HSE06+D3 gives 3R-Lu₂CCl₂ (at a pressure of 1 GPa) a computed band-gap energy of 1.7 eV.

DFT-PBEsol predicts that monoclinic CuRhCa₃ (space group P2₁/m) (+1.6% equibiaxial strain in (100)) has a computed band-gap energy of 0.0 eV.

rVV10 gives triclinic C₂H₅PO₂ (space group P1) (at a pressure of 4 GPa) a computed band-gap energy of 4.3 eV.

DFT-PBEsol predicts that cubic InAlSr₆O₂ (space group Fm3̄m) (+0.75% equibiaxial strain in (001)) has a computed band-gap energy of 0.0 eV.

PBEsol+D3(BJ) gives triclinic C₄H₅N₃O₂ (space group P1) a computed band-gap energy of 2.2 eV.

sX-LDA gives tetragonal NiCs₂BrCl₅ (space group I4mm) (+2.4% equibiaxial strain in (001), other strain components zero) a computed band-gap energy of 1.4 eV.

HLE17 predicts that Sn4SiGe3 (space group R3m) (+0.75% uniaxial strain along [0001]) has a computed band-gap energy of 0.0 eV.

TASK predicts that monoclinic BiSe₂ (bismuth diselenide) (space group C2/m) (+1.5% equibiaxial strain in (001)) has a computed band-gap energy of 1.4 eV.

DFT-HSE06 gives trigonal GaB₅P₆ (space group P3m1) (-1.5% equibiaxial strain in (101̄0)) a computed band-gap energy of 0.0 eV.

DFT-HSE06 predicts that Ba3La4O9 (space group R3) has a computed band-gap energy of 4.5 eV.

DFT-r2SCAN predicts that Ru5Pt2Ni (space group R-3m) has a computed band-gap energy of 0.0 eV.

DD-RSH-CAM gives coesite (silica) (space group C2/c) (uniaxial strain ∥ [001]: -1.6%) (remark: doubtful: a label or description may not fit the structure that was computed) a computed band-gap energy of 10.4 eV. Experiment gives unstrained SiO2 (α-quartz, P3121) a band gap of 8.9 eV.